Calculated properties

When neutral H in an interstitial position in monoclinic MnAuO3 (P21/m) (30-atom cell) is calculated with r²SCAN (remark: not the ground state), the largest shift of a host atom is 0.227 Å. We ran HSE03 on Nb incorporated on the Mo sublattice (next to 8 Mo and 4 Ni) in tetragonal Mo6PtNi (P4/mmm) (1 in 24) and found that its density of states within about 0.4 eV of the Fermi level is 0.745 states/eV per atom. When Cr2CuN (Pmmn) is calculated with HSE (remark: doubtful: the average over energy may be far from the value at the Fermi level itself, and can even change the other way), the density of states within about 0.4 eV of the Fermi level is 0.544 states/eV per atom. We ran r²SCAN+rVV10 on a neutral missing Mo atom (site 1 of 2) in hexagonal Mo3VTe8 (P-6m2) (36-atom cell) (remark: doubtful: the moment doesn't fit the electron count, so bands are partly filled on this k-mesh) and found that its net spin moment of the cell is 4 μB and its largest spin moment on one atom is 1.240 μB. When SnSTe (Imma) is calculated with PET-OMat-S (machine-learned potential), the volume is 29.3 Å³/atom. We ran MS1 on a neutral Al-on-Pt antisite (9-fold site) in BaPt4Al6 (P-6m2) (33-atom cell, from the pure elements) (remark: doubtful: it includes the strain energy of another functional's geometry) and found that its defect formation energy is 3.24 eV. When a neutral missing Hf atom in a sheet of Hf2TiTe6 (27-atom cell) is calculated with HSE, the work function is 5.49 eV. We ran mBEEF on Ge incorporated on the In sublattice in hexagonal Y6PtIn2 (P-62m) (1 in 6) and found that its substitution energy is -0.34 eV. When trigonal ScTlGeBr6(11-20) (P312) (7.0 Å film) is calculated with SevenNet-l3i5 (machine-learned potential), the surface energy is 0.08 J/m2. We ran MS0 on the (100) surface of In4GaAs5 (I-4) (9.5 Å film) and found that its ionization energy is 4.71 eV. When tetragonal BaAuSn3(100) (I4mm) (10.0 Å film) is calculated with r²SCAN+SOC, the calculated band gap is 0.00 eV. When Mg incorporated on the Ag sublattice in cubic PtAg3 (Pm-3m) (1 in 24) is calculated with HSE, the density of states within about 0.4 eV of the Fermi level is 0.207 states/eV per atom.